Computed values

crystal & space group & system & method & remark & result \\
\hline
Ti4Rh5Ni & P4/mmm & - & MACE-MPA-0 (machine-learned potential) & - & formation energy from the elements -0.66 eV per atom \\
Ti2CN & C2/m & C2/m order & PET-OMat-S (machine-learned potential) & - & formation energy from the elements -1.37 eV per atom \\
ordered AlP$_{0.25}$As$_{0.5}$Sb$_{0.25}$ & Pmm2, no. 25 & +1% biaxial strain in the (001) plane & PET-OMat-S (machine-learned potential) & - & mean atomic volume 24.6 A^3/atom \\
Co$_{3}$Fe & Pm$\bar{3}$m, no. 221 & - & DFT-PBE & not the ground state; doubtful & mean atomic volume 11.2 A^3/atom \\
Cs$_{2}$Ni$_{6}$O$_{7}$ & Pnnm, no. 58 & - & DFT-r2SCAN & - & maximum site-projected spin moment 1.610 Bohr magnetons \\
Ni$_{3}$Ag$_{3}$Sn$_{2}$ & Pm, no. 6 & - & LAK & - & density of states within about 0.2 eV of the Fermi energy 0.509 states/eV per atom \\
TiHf$_{2}$NbO$_{8}$ & Cmm2, no. 35 & - & DFT (LDA) & - & magnetic moment per atom 0.07 μ_B/atom \\
PbMgO$_{2}$ & P4/nmm, no. 129 & - & DFT (LDA) & doubtful: it includes the strain energy of another functional's geometry & formation energy from the elements -1.85 eV per atom \\